## ZnGeO3 [Pnma], holes
HSE06 with spin–orbit coupling results
(S²σ/τ)_max at T = 300 K: 20 ×10¹⁰ W/(m K² s)
(S²σ/τ)_max at T = 600 K: 32 ×10¹⁰ W/(m K² s)
(S²σ/τ)_max at T = 900 K: 34 ×10¹⁰ W/(m K² s)

## Ir1 Pt1 Zn2 [#123]
r²SCAN results
iridium electric field gradient (Vzz): 4.74 ×10²¹ V/m²
Ir quadrupolar asymmetry parameter ηQ: 0.00
modulus of the iridium nuclear quadrupole coupling e²Qq/h: 93.6 MHz
highest NQR transition frequency for Ir: 46.8 MHz
platinum electric field gradient (Vzz): -6.79 ×10²¹ V/m²
Pt quadrupolar asymmetry parameter ηQ: 0.00

## As1 Bi1 In2 [#115]
r²SCAN+rVV10 results
N(EF) with SOC: 0.02 per eV per atom

## amorphous Zr2Al2O7, Cr on Al's site, mean over sites
HSE06 results
remark: this method missed its lab check; a learned potential made the glass
+2 → +1 charge transition level above the valence band top, atoms fixed in the relaxed structure of charge state +2: 2.33 eV
Ec − E_vert(+2→+1): 3.07 eV
+1 → 0 charge transition level above the valence band top, atoms fixed in the relaxed structure of charge state +1: 3.12 eV
Ec − E_vert(+1→0): 2.15 eV
0 → +1 charge transition level above the valence band top, atoms fixed in the relaxed structure of charge state 0: 0.30 eV
Ec − E_vert(0→+1): 4.97 eV

## Al1 Fe1 Ir2 [#123], iridium-193 Mössbauer spectra
r²SCAN results
quadrupole splitting ΔEQ of Ir: 0.21 mm/s
iridium electric field gradient (Vzz): 1.35 ×10²¹ V/m²
Ir quadrupolar asymmetry parameter ηQ: 0.00

## chalcopyrite CdSnP2 [#122]
r²SCAN+rVV10 and r²SCAN results
polaron effective mass mp* (holes): 0.33 m₀

## MnFeGe [P-3m1]
r²SCAN with spin–orbit coupling results
iron orbital moment m_orb for S ∥ c: 0.037 Bohr magnetons
orbital contribution to the Fe magnetic moment with spins oriented along the a axis: 0.046 Bohr magnetons

## Mn2PdO6 [C2/m]
r²SCAN+U+rVV10 results
Néel temperature: 46 K
paramagnetic Curie–Weiss temperature: 72 K
slowest magnon speed: 0.33 km/s

## cubic SnO2 [#205], Sn-site Nb (NbSn), at the chemical potential limit most favorable to the defect
r²SCAN with HSE06 band edges results
remark: further charges may be stable
formation energy for EF in the middle of the band gap: -1.10 eV

## Ba1 Mg2 Sr2 [#63]
r²SCAN results
DOS at EF: 0.64 per eV per atom
Sommerfeld constant without mass enhancement: 7.55 mJ/(mol K²)

## K3Sc2NpSe6 [C2/m]
r²SCAN+rVV10 results
net magnetic moment μ: 0.3 μB/atom

## P6/mmm LaZn5(10-10) on P-62m CaAgAs(10-10)
r²SCAN+rVV10 with HSE06 band edges results
remark: this method failed a lab check: a barrier's change between two metals on one substrate
φBn: -0.09 eV
φBp: 0.15 eV